DFT results

| formula | space group | method | lightness in the CIE L*a*b* color space | color coordinate a* | b* value | C* (CIELAB color) |
|---|---|---|---|---|---|---|
| tetragonal TiPdZn intermetallic | P4/nmm, #129 | r²SCAN | 84 | 0.00 | 4 | 4 |
| tetragonal lanthanum iridium platinum silicide (La2Ir3PtSi4) | P-4m2, #115 | r²SCAN | 73 | 5 | 9 | 10 |
| monoclinic titanium vanadium carbide (TiV5C3) | C2/m, #12 | r²SCAN | 79 | -1 | 2 | 2 |
| La4MgNi | F-43m | r²SCAN | 85 | 0.00 | 7 | 7 |
| TiAs | P63/mmc | r²SCAN | 73 | 1 | 2 | 3 |
| gamma-TiH | P42/mmc, #131 | r²SCAN | 75 | 2 | -5 | 6 |
| SrRu4Sn6 | I-42m | r²SCAN | 73 | -1 | -5 | 5 |
| FeRhPt2 | Cmmm | r²SCAN | 87 | 0.00 | 2 | 2 |
| tetragonal ruthenium aluminum silicide (Ru5Al4Si) | P4/mmm, #123 | r²SCAN | 58 | 10 | -13 | 17 |
| monoclinic lanthanum gold arsenide (La6AuAs5) | C2/m, #12 | r²SCAN+rVV10 | 68 | 3 | 8 | 9 |
| orthorhombic titanium zinc nitride (Ti3ZnN) | Cmcm, #63 | r²SCAN | 76 | 3 | 3 | 4 |
| Pd5Te6 | C2/m | r²SCAN | 90 | -2 | 12 | 13 |
| MgHfRuIr | F-43m | r²SCAN | 74 | 8 | 12 | 15 |
| tetragonal Ta8Al7 intermetallic | P42/mnm, #136 | r²SCAN | 80 | 1 | 1 | 2 |
| tetragonal Sr2Cu4GaSn3 intermetallic | P-4m2, #115 | r²SCAN | 80 | 2 | 20 | 21 |
| orthorhombic lithium cerium germanide (Li2Ce2Ge3) | Cmcm, #63 | r²SCAN | 74 | -1 | 1 | 1 |
| Ba2NiAuAs2 | P-6m2 | r²SCAN+rVV10 | 66 | 1 | 8 | 8 |
| hexagonal ScZr5 intermetallic | P-62m, #189 | r²SCAN | 83 | -1 | 1 | 2 |
| rhombohedral Ba2Pt intermetallic | R-3m, #166 | r²SCAN+rVV10 | 68 | -10 | 23 | 25 |
| hexagonal Y3Ni2PdAl3 intermetallic | P-62m, #189 | r²SCAN | 77 | 0.00 | -3 | 3 |
| orthorhombic IrAu2Zn8 intermetallic | Immm, #71 | r²SCAN | 80 | 2 | 1 | 2 |
| γ-brass Ir2Zn11 | - | r²SCAN | 78 | 5 | -1 | 5 |
| monoclinic scandium titanium niobium nitride (ScTi2NbN4) | P2/m, #10 | r²SCAN | 88 | -6 | 46 | 47 |
| Mg2Pd2Pt4P | I4/mmm | r²SCAN | 79 | 4 | 4 | 5 |